DFT results

wurtzite GaN [P63mc], Ca on Ga's site next to interstitial H, charge +1, spin 1/2, about C1 symmetry, nucleus: Ga with 4 N at 1.93 to 1.96 Å, 1.96 Å from the atom with the most spin by HSE06 hybrid DFT (remark: the isotropic part lacks core polarization) -> gallium-69 contact hyperfine constant -101 MHz, axial hyperfine coupling constant b of ⁶⁹Ga (with A∥ = a + 2b) 1.76 MHz
beta-Ga2O3 [C2/m], Ca on Ga's site next to Cl on O's site, charge +2, spin 1, on the Ga site with 4 O at a mean 1.84 Å and the O site with 3 Ga at a mean 1.91 Å, about C1 symmetry, nucleus: Ga with 6 O at 1.90 to 2.20 Å, 2.0 Å from the atom with the most spin by r2SCAN on HSE06 geometries (remark: the isotropic part lacks core polarization; in a test radical the isotropic part was over 25% off the all-electron value) -> gallium-69 contact hyperfine constant -26.2 MHz, axial hyperfine coupling constant b of ⁶⁹Ga (with A∥ = a + 2b) -0.40 MHz